DFT results

At the r²SCAN+D4 level, HfTe5 (hafnium pentatelluride) (Cmcm) shows a bulk elastic modulus of 23 GPa.
According to r²SCAN, Sr2BiTaO6 (C2/m) has a bulk elastic modulus of 139 GPa.
According to r²SCAN+rVV10, Zr3Zn3O (Fd-3m) has a bulk elastic modulus of 138 GPa.
According to r²SCAN, MnZr2Se4 (C2/m) has a bulk elastic modulus of 63 GPa.